First-principles data

BaTaBO₅ [Pm] / a learned potential, harmonic, on a structure that the potential relaxed and DFT didn't / lowest Γ-point optical phonon frequency from a machine-learned potential (negative if imaginary): 66 cm-1 / highest Γ-point phonon frequency without LO-TO splitting (machine-learning potential): 1344 cm-1 / lowest vibrational wavenumber among modes that double the unit cell (machine-learned force field, negative when imaginary): -34 cm-1 / MLIP minimum phonon frequency ω_min (negative if imaginary, otherwise 0): -34 cm-1 / maximum phonon frequency (machine-learning potential): 1474 cm-1
chalcopyrite lithium indium telluride [I4̄2d] / a learned potential, harmonic, on a structure that the potential relaxed and DFT didn't / lowest Γ-point optical phonon frequency from a machine-learned potential (negative if imaginary): 45 cm-1 / highest Γ-point phonon frequency without LO-TO splitting (machine-learning potential): 342 cm-1 / lowest vibrational wavenumber among modes that double the unit cell (machine-learned force field, negative when imaginary): 29 cm-1 / MLIP minimum phonon frequency ω_min (negative if imaginary, otherwise 0): 0 cm-1 / maximum phonon frequency (machine-learning potential): 344 cm-1 / average phonon frequency from a machine-learning interatomic potential: 159 cm-1
Na₉CoGe₆O₁₈ [R3̄] / a learned potential, harmonic, on a structure that the potential relaxed and DFT didn't / lowest Γ-point optical phonon frequency from a machine-learned potential (negative if imaginary): -107 cm-1 / highest Γ-point phonon frequency without LO-TO splitting (machine-learning potential): 918 cm-1 / lowest vibrational wavenumber among modes that double the unit cell (machine-learned force field, negative when imaginary): -110 cm-1 / MLIP minimum phonon frequency ω_min (negative if imaginary, otherwise 0): -110 cm-1 / maximum phonon frequency (machine-learning potential): 941 cm-1
Ta₂OsC₃ [P6̄2m] / a learned potential, harmonic, on a structure that the potential relaxed and DFT didn't / lowest Γ-point optical phonon frequency from a machine-learned potential (negative if imaginary): 135 cm-1 / highest Γ-point phonon frequency without LO-TO splitting (machine-learning potential): 768 cm-1 / lowest vibrational wavenumber among modes that double the unit cell (machine-learned force field, negative when imaginary): 31 cm-1 / MLIP minimum phonon frequency ω_min (negative if imaginary, otherwise 0): 0 cm-1 / maximum phonon frequency (machine-learning potential): 778 cm-1 / average phonon frequency from a machine-learning interatomic potential: 408 cm-1
NaCa₂Ga₂N₂F [I4/mmm] / a learned potential, harmonic, on a structure that the potential relaxed and DFT didn't / lowest Γ-point optical phonon frequency from a machine-learned potential (negative if imaginary): 92 cm-1 / highest Γ-point phonon frequency without LO-TO splitting (machine-learning potential): 702 cm-1 / lowest vibrational wavenumber among modes that double the unit cell (machine-learned force field, negative when imaginary): 51 cm-1 / MLIP minimum phonon frequency ω_min (negative if imaginary, otherwise 0): 0 cm-1 / maximum phonon frequency (machine-learning potential): 705 cm-1 / average phonon frequency from a machine-learning interatomic potential: 254 cm-1
Si2(CN2)N2 [Cc] / a learned potential, harmonic, on a structure that the potential relaxed and DFT didn't / lowest Γ-point optical phonon frequency from a machine-learned potential (negative if imaginary): 133 cm-1 / highest Γ-point phonon frequency without LO-TO splitting (machine-learning potential): 2264 cm-1 / lowest vibrational wavenumber among modes that double the unit cell (machine-learned force field, negative when imaginary): 33 cm-1 / MLIP minimum phonon frequency ω_min (negative if imaginary, otherwise 0): 0 cm-1 / maximum phonon frequency (machine-learning potential): 2454 cm-1 / average phonon frequency from a machine-learning interatomic potential: 663 cm-1
HfTi₃Ir₄GeSb₃ [P4̄m2] / a learned potential, harmonic, on a structure that the potential relaxed and DFT didn't / lowest Γ-point optical phonon frequency from a machine-learned potential (negative if imaginary): 61 cm-1 / highest Γ-point phonon frequency without LO-TO splitting (machine-learning potential): 297 cm-1 / lowest vibrational wavenumber among modes that double the unit cell (machine-learned force field, negative when imaginary): 30 cm-1 / MLIP minimum phonon frequency ω_min (negative if imaginary, otherwise 0): 0 cm-1 / maximum phonon frequency (machine-learning potential): 299 cm-1 / average phonon frequency from a machine-learning interatomic potential: 173 cm-1
NaSrAsO₄ [P31c] / a learned potential, harmonic, on a structure that the potential relaxed and DFT didn't / lowest Γ-point optical phonon frequency from a machine-learned potential (negative if imaginary): 26 cm-1 / highest Γ-point phonon frequency without LO-TO splitting (machine-learning potential): 899 cm-1 / lowest vibrational wavenumber among modes that double the unit cell (machine-learned force field, negative when imaginary): 13 cm-1 / MLIP minimum phonon frequency ω_min (negative if imaginary, otherwise 0): 0 cm-1 / maximum phonon frequency (machine-learning potential): 915 cm-1 / average phonon frequency from a machine-learning interatomic potential: 353 cm-1
Ti₃Nb₃Ga₂ [R32] / a learned potential, harmonic, on a structure that the potential relaxed and DFT didn't / lowest Γ-point optical phonon frequency from a machine-learned potential (negative if imaginary): 97 cm-1 / highest Γ-point phonon frequency without LO-TO splitting (machine-learning potential): 311 cm-1 / lowest vibrational wavenumber among modes that double the unit cell (machine-learned force field, negative when imaginary): 65 cm-1 / MLIP minimum phonon frequency ω_min (negative if imaginary, otherwise 0): 0 cm-1 / maximum phonon frequency (machine-learning potential): 311 cm-1 / average phonon frequency from a machine-learning interatomic potential: 162 cm-1
Ca₃As₂F₄ [C222₁] / a learned potential, harmonic, on a structure that the potential relaxed and DFT didn't / lowest Γ-point optical phonon frequency from a machine-learned potential (negative if imaginary): 53 cm-1 / highest Γ-point phonon frequency without LO-TO splitting (machine-learning potential): 423 cm-1 / lowest vibrational wavenumber among modes that double the unit cell (machine-learned force field, negative when imaginary): 30 cm-1 / MLIP minimum phonon frequency ω_min (negative if imaginary, otherwise 0): 0 cm-1 / maximum phonon frequency (machine-learning potential): 431 cm-1 / average phonon frequency from a machine-learning interatomic potential: 221 cm-1
NaLi3Be2F8 [Amm2], element: Li / a learned potential, harmonic, on a structure that the potential relaxed and DFT didn't / lowest Γ-point optical phonon frequency from a machine-learned potential (negative if imaginary): -32 cm-1 / highest Γ-point phonon frequency without LO-TO splitting (machine-learning potential): 942 cm-1 / lowest vibrational wavenumber among modes that double the unit cell (machine-learned force field, negative when imaginary): -45 cm-1 / MLIP minimum phonon frequency ω_min (negative if imaginary, otherwise 0): -45 cm-1 / maximum phonon frequency (machine-learning potential): 989 cm-1
chromium niobate [I4₁md] / a learned potential, harmonic, on a structure that the potential relaxed and DFT didn't / lowest Γ-point optical phonon frequency from a machine-learned potential (negative if imaginary): 104 cm-1 / highest Γ-point phonon frequency without LO-TO splitting (machine-learning potential): 847 cm-1 / lowest vibrational wavenumber among modes that double the unit cell (machine-learned force field, negative when imaginary): 53 cm-1 / MLIP minimum phonon frequency ω_min (negative if imaginary, otherwise 0): 0 cm-1 / maximum phonon frequency (machine-learning potential): 847 cm-1 / average phonon frequency from a machine-learning interatomic potential: 400 cm-1
Ca₂FeMo₃O₁₂ [I4₁/a], element: Fe / a learned potential, harmonic, on a structure that the potential relaxed and DFT didn't / lowest Γ-point optical phonon frequency from a machine-learned potential (negative if imaginary): 15 cm-1 / highest Γ-point phonon frequency without LO-TO splitting (machine-learning potential): 911 cm-1 / lowest vibrational wavenumber among modes that double the unit cell (machine-learned force field, negative when imaginary): 9 cm-1 / MLIP minimum phonon frequency ω_min (negative if imaginary, otherwise 0): 0 cm-1 / maximum phonon frequency (machine-learning potential): 924 cm-1 / average phonon frequency from a machine-learning interatomic potential: 374 cm-1
nitrosonium hexafluorophosphate [P1] / a learned potential, harmonic, on a structure that the potential relaxed and DFT didn't / lowest Γ-point optical phonon frequency from a machine-learned potential (negative if imaginary): 46 cm-1 / highest Γ-point phonon frequency without LO-TO splitting (machine-learning potential): 2407 cm-1 / lowest vibrational wavenumber among modes that double the unit cell (machine-learned force field, negative when imaginary): 32 cm-1 / MLIP minimum phonon frequency ω_min (negative if imaginary, otherwise 0): 0 cm-1 / maximum phonon frequency (machine-learning potential): 2408 cm-1 / average phonon frequency from a machine-learning interatomic potential: 452 cm-1
Ba₂Nd₇P₆ [R3̄m], element: Ba / a learned potential, harmonic, on a structure that the potential relaxed and DFT didn't / lowest Γ-point optical phonon frequency from a machine-learned potential (negative if imaginary): 19 cm-1 / highest Γ-point phonon frequency without LO-TO splitting (machine-learning potential): 294 cm-1 / lowest vibrational wavenumber among modes that double the unit cell (machine-learned force field, negative when imaginary): 4 cm-1 / MLIP minimum phonon frequency ω_min (negative if imaginary, otherwise 0): 0 cm-1 / maximum phonon frequency (machine-learning potential): 295 cm-1 / average phonon frequency from a machine-learning interatomic potential: 157 cm-1
Sc₃Re₂GeSi₃ [Pnma], element: Ge / a learned potential, harmonic, on a structure that the potential relaxed and DFT didn't / lowest Γ-point optical phonon frequency from a machine-learned potential (negative if imaginary): 45 cm-1 / highest Γ-point phonon frequency without LO-TO splitting (machine-learning potential): 432 cm-1 / lowest vibrational wavenumber among modes that double the unit cell (machine-learned force field, negative when imaginary): 42 cm-1 / MLIP minimum phonon frequency ω_min (negative if imaginary, otherwise 0): 0 cm-1 / maximum phonon frequency (machine-learning potential): 432 cm-1 / average phonon frequency from a machine-learning interatomic potential: 239 cm-1